DFT results

Task: estimate the PBEsol (partly with r²SCAN force constants) + T-matrix and Boltzmann transport result for As_Al in wurtzite aluminum nitride (-1 charge state with 1 unpaired spin, without phonon-carrier scattering, isotropic average) (remark: the same calculation in r2SCAN missed its lab check on dopants that give free carriers; the defect's scattering is probably a little low; leaves out scattering by the defect's spin or reorientation; from a small supercell, whose images affect the defect strongly).
Answer: lattice thermal conductivity at 300 K (1e17 defects/cm³) 311 W/(m K), lattice thermal conductivity at 300 K (1e18 defects/cm³) 294 W/(m K), lattice thermal conductivity at 300 K (1e19 defects/cm³) 218 W/(m K) and lattice thermal conductivity at 300 K (1e20 defects/cm³) 93.7 W/(m K)

Task: estimate the HSE06 on r²SCAN geometries result for an O atom (bonded to 3 In and 1 Ga; 3.20 Å from the defect) at interstitial H (charge +1; as a hydroxyl; nearest metals Ga at 2.4 Å, In at 2.6 Å, Ga at 2.8 Å, Ga at 2.9 Å and In at 3.0 Å) in amorphous In-Ga oxide (In:Ga = 2:1) (remark: such values missed their lab check; a learned potential made the glass).
Answer: quadrupole coupling C_Q of ¹⁷O 3.24 MHz

Task: estimate the r²SCAN result for an O atom (bonded to 1 In, 1 Ga and 1 Zn; 3.05 Å from the defect) at an O vacancy holding one H (charge +1; as H on metal; the missing O was bonded to 1 In and 2 Ga; nearest metals Ga at 1.8 Å, In at 2.3 Å, Zn at 2.8 Å, Zn at 2.8 Å and Zn at 3.1 Å) in non-crystalline In–Ga–Zn oxide with [In]:[Ga]:[Zn] = 1:2:1 (remark: such values missed their lab check; a learned potential made the glass).
Answer: quadrupole coupling C_Q of ¹⁷O 5.33 MHz and field-gradient asymmetry η 0.28

Q: What does rev-vdW-DF2 give for the reaction Ir(EtCp)(CO)2* → Ir(CO)2* + (EtCp)* on Ir(111) precovered with 7.4 O per nm² (simulation cell of 1.61 nm² in the surface plane) (remark: this method missed its lab check on clean surfaces' barriers)?
A: The activation barrier from the adsorbed reactant is 0.44 eV, the energy of the transition state relative to the gas-phase reactant is -1.58 eV and the energy of the transition state less that on the clean surface, both relative to the gas is 1.67 eV.